Simulation summary

A neutral Ti vacancy in TiCr2Mn (space group F-43m) (32-atom cell, from the pure elements) was studied in MACE-MPA-0 (machine-learned potential), where its E$_f$ equals 2.8 eV.